Computed values

We ran ωB97M-V//ωB97X-D3(BJ) on gaseous Ti(CH2Ph)Cl2 (name: (benzyl)dichlorotitanium) (remark: not checked against measurements) and found that its electron affinity E(optimized neutral) − E(optimized anion) is 1.52 eV. We ran ωB97M-V//ωB97X-D3(BJ) on gaseous InCpCl (name: chloro(cyclopentadienyl)indium) (remark: not checked against measurements) and found that its electron affinity E(optimized neutral) − E(optimized anion) is 3.08 eV.